First-principles data

[r²SCAN with HSE06 band edges] MgTeO₄ in P2/c, Li-for-Mg substitution (Li_Mg) (remark: further charges may be stable): unpaired electrons (charge 0) = 1, unpaired electrons (charge -1) = 0.00
[DFT-HSE06] zinc-blende CdTe in F4̄3m, interstitial H atom (Hᵢ): transition level above valence band (+1/-1) = 1.34 eV, transition level below conduction band (+1/-1) = 0.23 eV
[DFT-r2SCAN] CaCu₅(101̄0) slab in P6/mmm, Cu-terminated, with 2 Cu beneath and, on the other side, CaCu-terminated, with Cu beneath: mean surface energy = 1.27 J/m², mean tensile surface stress averaged over directions = 1.1 N/m
[r²SCAN with HSE06 band edges] KNa₂YSi₆O₁₅ in Imma, Na-site vacancy (V_Na), at the defect's most favorable μ limit (remark: further charges may be stable): formation energy with Fermi level at valence band top (charge 0) = 2.05 eV, formation energy with Fermi level at valence band top (charge -1) = 3.93 eV
[DFT-HSE06] Ca3Al2N4 in P21/c, (010) surface, ending in N over CaAl, from the bulk band edges: electron affinity = 0.37 eV
[DFT-r2SCAN] AgGeNbO5 in C2/c, (100) surface, ending in O over O and AgGeNbO: outer atoms move out from slab middle (O) = 0.41 Å
[DFT-r2SCAN] Y3CuGeS7 in P63, self-trapped electron: trapping energy = 0.18 eV, level below conduction band = 0.75 eV, distortion energy = 0.57 eV
[DFT-r2SCAN] Co2Al9 in P21/c, dilute Si solute (remark: it replaces Al; with a chemical potential of -0.06 eV for the replaced atom): heat of solution from its element = 0.21 eV
[r²SCAN with HSE06 band edges] Ga₃AlN₄ in P4̄3m, C-for-N substitution (C_N) (remark: further charges may be stable): transition level above valence band (0/-1) = 1.27 eV, transition level below conduction band (0/-1) = 2.36 eV
[DFT-r2SCAN] Ce₅C₆Br₃(201̄) slab in C2/m, Ce-terminated, with C beneath: work function = 2.45 eV
[PBE0] bixbyite In₂O₃, defect pair of a Mo-for-In substitution and a C-for-O substitution (Mo_In–C_O) (remark: a level of C_O–Mo_In may be missing): binding energy (positive if they attract) (C_O(+2) + Mo_In(+1) → C_O–Mo_In(+3)) = 0.61 eV
[r²SCAN+rVV10] Sr₅As₃H(0001) slab in P6₃/mcm, terminated by half a layer of Sr₂H, with Sr₃As₃ beneath: surface energy = 0.69 J/m²
[DFT-HSE06] GaPSeS₃ in P1, interstitial Se (Seᵢ) (remark: further charges may be stable): transition level above valence band (+2/0) = 0.60 eV, transition level below conduction band (+2/0) = 2.53 eV, transition level above valence band (0/-2) = 3.04 eV, transition level below conduction band (0/-2) = 0.10 eV
[DFT-r2SCAN] NiAs-type TiAs, paired As-on-Ti and Ti-on-As antisites, charge: 0: energy to exchange two nearby atoms = 7.43 eV
[r²SCAN with HSE06 band edges] AgNiSbS₃ in P2₁2₁2₁, Sr-for-Ag substitution (Sr_Ag), at the defect's most favorable μ limit: formation energy with Fermi level in mid gap = 1.26 eV
[DFT-r2SCAN] CuCrZrS₄(011) slab in Imma, terminated by half a layer of Cr, with Cu beneath: surface energy = 0.72 J/m²
[r²SCAN+rVV10] Tl₂GeTeO₆ in R3: exfoliation energy = 16.2 meV/Å², exfoliation energy = 36 meV/atom, layer ionisation energy = 5.97 eV
[r²SCAN+rVV10] Na₂PdCl₆ in R3̄: formation energy = -1.31 eV per atom
[DFT-r2SCAN] Pd3(AsO4)2 in P-1, (001) surface, ending in O over PdO: empty surface states below conduction bottom = 0.33 eV, tensile surface stress averaged over directions = 0.0 N/m
[r²SCAN+rVV10 with HSE06 band edges] MgInAlTe4 in I-4, In vacancy, in the growth that favours it most (remark: further charges may be stable): formation energy with Fermi level at valence band top (charge +1) = 0.91 eV, formation energy with Fermi level at valence band top (charge 0) = 1.77 eV, formation energy with Fermi level at valence band top (charge -1) = 2.82 eV, formation energy with Fermi level at valence band top (charge -2) = 4.26 eV, formation energy with Fermi level at valence band top (charge -3) = 6.06 eV
[r²SCAN+rVV10] ZrSnSe3S in Pmn21: nearest neighbours (Zr–S) = 2.54 Å, nearest neighbours (Sn–S) = 2.62 Å, nearest neighbours (Sn–Se) = 2.67 Å, nearest neighbours (Zr–Se) = 2.67 Å
[DFT-r2SCAN] Ag₂BeGeSe₄ in I4̄: nearest neighbours (Be–Se) = 2.24 Å, nearest neighbours (Ge–Se) = 2.39 Å, nearest neighbours (Ag–Se) = 2.65 Å
[r²SCAN with HSE06 band edges] Ba₂TiO₄ in P2₁/c, Sm-for-Ba substitution (Sm_Ba), 4e Wyckoff site, (x, y, z) = (0.03, -0.0, 0.3): unpaired electrons outside 4f shells (charge +1) = 0.00, unpaired electrons outside 4f shells (charge 0) = 1, unpaired electrons outside 4f shells (charge -1) = 0.00, unpaired electrons outside 4f shells (charge -2) = 1
[DFT-HSE06] tetragonal SrHfO₃(110) slab, Sr₂O₂-terminated, with O beneath, from the bulk band edges: ionization energy = 5.29 eV